{"formula": "free-standing (100) slab of tetragonal (P42/nmc) ZrO2 with 8 cation layers", "case": "top and bottom surfaces each with 3 HF added per 37 Å², Miller indices of the 3.6 × 3.6 × 5.2 Å cell", "xc": "LDA on r²SCAN+rVV10 geometries", "remark": "not checked against measurements; it may have no barrier to the lower form; sensitive to the arrangement of H; only metastable", "absolute vacuum-level difference between the two surfaces [eV]": 0.25}